DFT results

With HSE06 on r²SCAN geometries, we obtain for an O atom (bonded to 2 In and 2 Zn; 3.64 Å from the defect) at interstitial H (charge -1; as H on metal; nearest metals In at 1.9 Å, In at 2.0 Å, Zn at 2.5 Å, Zn at 2.8 Å and In at 3.0 Å) in In-Zn-O in the amorphous phase (In:Zn at. ratio 2:1) (remark: such values missed their lab check; a learned potential made the glass; usually not the lowest form at this charge) a ¹⁷O quadrupolar coupling constant C_Q of -2.02 MHz.
Calculations on the reaction Ta((CH3)3CN)(N(CH3)2)3(NH2)* + H* → Ta((CH3)3CN)(N(CH3)2)2(NH2)* + HN(CH3)2* on N-terminated ε-TaN(10-11) with harmonic transition-state theory on optB88-vdW//rev-vdW-DF2 (remark: the same calculation in rev-vdW-DF2 missed its lab check on barriers; only an estimate, as no saddle converged; further bonds break past the saddle) yield a log10 of the forward rate constant in site⁻¹ s⁻¹ at 200 °C and unit coverages of -7.9, a log10 of the forward rate constant in site⁻¹ s⁻¹ at 300 °C and unit coverages of -4.2, a log10 of the forward rate constant in site⁻¹ s⁻¹ at 400 °C and unit coverages of -1.6 and a log10(k_rev/s⁻¹) at 300 °C, per site at unit coverages of -13.0.
With HSE06 ΔSCF on r²SCAN+rVV10 geometries, we obtain for a Cl atom (bonded to Al of the surface) of reacted SiHCl3 (split into Cl2HSi (on O) and Cl (on Al)) on F-terminated amorphous Al2O3 (7.2 F nm⁻²) (adsorbate coverage of 0.90 per nm²) (remark: not checked against measurements; one small patch, and a learned potential made the glass; the surface is metastable, as it has a lower form; other products may be lower) a Cl 2p3/2 binding energy minus that of Cl bonded to Si in gaseous SiHCl3 of -1.87 eV.
Calculations on Ca diffusion by exchange with a vacancy in hexagonal Zr [P63/mmc] (replacing zirconium, with a zirconium-site vacancy as its partner) with PBEsol on r²SCAN geometries (remark: not checked against measurements) yield a 3D migration barrier of 0.70 eV, a maximum saddle-point energy of the dopant-moving jumps, with the lowest dopant–vacancy pair as zero of 0.18 eV and an Eb(solute–vacancy), with Eb > 0 for attraction of 0.26 eV.